Bi2Sb2STeSe4 [Pm], sheet, 2 layers; PBE+D3(BJ); cleavage energy: 0.42 J/m²
tetragonal rhenium nitride tetrachloride (ReNCl4) [I4], W-on-Re substitution (W_{Re}), substituted fraction x = 1/4; LDA; net magnetic moment of the simulation cell (spin only): 0.997 μB; highest spin magnetic moment among all atomic sites: 0.315 μB